Computed values

| Compound | Space group | Case | Functional | Surface energy [J/m2] |
|---|---|---|---|---|
| B8 AlAs(10-11) surface | - | terminated by a half-occupied layer of Al over As | DFT (r2SCAN) | 0.45 |
| hcp Er(0001) surface | - | terminated by Er over Er | DFT (r2SCAN) | 1.09 |
| ScIr2Ga(001) surface | P4/mmm, tetragonal | terminated by a half-occupied layer of ScGa over 2 Ir | DFT (r2SCAN) | 2.19 |
| Zr2Fe3Si(0001) surface | P6_3/mmc, hexagonal | terminated by a half-occupied layer of Si over Zr | DFT (r2SCAN) | 2.48 |
| YNi4In | F-43m | (110) surface, ending in half a plane of Ni over YNi2In | DFT (r2SCAN) | 1.77 |
| CuGeF6(010) surface | P-1, triclinic | terminated by F over 2 F | DFT (r2SCAN) | 0.22 |
| DyNiP | P63/mmc | (10-14) surface, ending in NiP over 2 Dy | DFT (r2SCAN) | 1.46 |
| ScTiCu4In2 | P4/mmm | (101) surface, ending in half a plane of In over Cu | DFT (r2SCAN) | 1.65 |
| La3ScO6(21-34) surface | R-3, rhombohedral | terminated by LaO over LaO and O | DFT (r2SCAN) | 0.95 |
| Sr2FeO4(001) surface | I4/mmm, tetragonal | terminated by O over Sr | DFT (r2SCAN) | 0.65 |
| YNbO2(SeO3)2 | Cmce | (110) surface, ending in 3 O over 3 O and OSe | DFT (r2SCAN) | 0.77 |
| BaCa2Si3O9 | P-1 | (010) surface, ending in O (out of SiO) over BaO, Si (out of SiO) and O | DFT (r2SCAN) | 0.81 |
| Ti2Mo2Ru(110) surface | I4/mmm, tetragonal | terminated by Ti2Mo2Ru over Ti2Mo2Ru | DFT (r2SCAN) | 2.72 |
| Y3Pd4 | R-3 | (14-50) surface, ending in YPd over YPd2 | DFT (r2SCAN) | 1.18 |
| Cu3TiO4 | P2/m | (11-1) surface, ending in O over O and Cu3Ti | r2SCAN+U | 0.71 |
| rocksalt BaSe(210) surface | - | terminated by a half-occupied layer of BaSe over BaSe | r2SCAN+rVV10 | 0.66 |
| InTi4N3(10-10) surface | P6_3/mmc, hexagonal | terminated by In (out of InTi2N2) over 2 Ti (out of Ti4N2), 2 N (out of InTi2N2), InTi2 (out of InTi2N2), Ti2N2 (out of Ti4N2), Ti2N2 (out of InTi2N2) and InTi2N2 | DFT (r2SCAN) | 1.84 |
| Y4Ag3Au(104) surface | P4/mmm, tetragonal | terminated by Y4Ag3Au over Y4Ag3Au | DFT (r2SCAN) | 1.08 |
| Ba2Fe2N3(010) surface | Cmce, orthorhombic | terminated by a half-occupied layer of N over Ba | DFT (r2SCAN) | 0.85 |
| LiBa2N(101) surface | P4_2/nmc, tetragonal | terminated by Li over 2 Ba | r2SCAN+rVV10 | 0.36 |
| Ba3Pt2O7(010) surface | Cc, monoclinic | terminated by 3 O over Ba3Pt3O2 | DFT (r2SCAN) | 0.76 |
| BaPd2S4(010) surface | P2_1/m, monoclinic | terminated by a half-occupied layer of PdS2 over BaPdS2 | DFT (r2SCAN) | 0.83 |
| Ca2Zr3O8(110) surface | C2/m, monoclinic | terminated by O over O and Ca | DFT (r2SCAN) | 1.13 |
| Ni3Tl2S2 | R-3m | (0001) surface, ending in half a plane of Tl over S | DFT (r2SCAN) | 0.33 |